Simulation summary

Calculations on Be5Hg2S6Te (R3m) with PET-OMat-S (machine-learned potential) yield a lowest optical phonon at the zone centre (negative if imaginary) of 15.42 cm⁻¹.
Calculations on AlGaSb2 (P3m1) (-1% (11-20) biaxial strain) with MACE-MPA-0 (machine-learned potential) yield a lowest optical phonon at the zone centre (negative if imaginary) of 49.83 cm⁻¹.